Calculated properties

According to r²SCAN, As grain-boundary diffusion in the Σ = 11 (113)[1-10] symmetric tilt GB of FCC Ir (remark: this method missed its lab check) has a segregation energy from its most stable site in bulk Ir (negative if bound) of -0.85 eV.
At the RPBE level, sulfur interfacial diffusion at the coincidence-lattice interface of Ir(111) against N-terminated WC-type TaN(0001) (16:13 surface unit cells, twist angle 13.9°, in-plane strain in TaN of 2.7% and 2.7%) (remark: the same calculation in r2SCAN missed its lab check; an idealized interface) shows a segregation energy from its most stable site in bulk Ir (negative if bound) of -2.28 eV.
At the RPBE level, in-plane Cl diffusion along the coincidence interface between Ir(111) and Si-terminated 3C-SiC(111) (4:3 surface unit cells, twist angle 30°, in-plane strain in SiC of 1.9% and 1.9%) (remark: the same calculation in r2SCAN missed its lab check; an idealized interface) shows a segregation energy from its most stable site in bulk Ir (negative if bound) of -2.25 eV.
At the r²SCAN level, N diffusion along the coincidence interface of Ir(111) with O-terminated α-quartz SiO$_2$(0001) (13:4 surface unit cells, twist angle 13.9°, in-plane strain in SiO$_2$ of -0.4% and -0.4%) (remark: this method missed its lab check; an idealized interface; some host atoms leave their sites in the lowest form) shows a segregation energy from its most stable site in bulk Ir (negative if bound) of -2.13 eV.
According to PBEsol, C diffusion along the coherent interface of Ir(111) with Ru(0001) (matched at 1:1 surface cells, rotated by 0°, Ru strained by 0.5% and 0.5%) (remark: the same calculation in r2SCAN missed its lab check; an idealized interface) has a segregation energy from its most stable site in bulk Ir (negative if bound) of -0.47 eV.
According to RPBE, S diffusing along the Ir(111)/TiN(111) CSL interface (Ti termination) (16:13 surface unit cells, twist angle 13.9°, in-plane strain in TiN of 0.8% and 0.8%) (remark: the same calculation in r2SCAN missed its lab check; an idealized interface) has a segregation energy from its most stable site in bulk Ir (negative if bound) of -1.14 eV.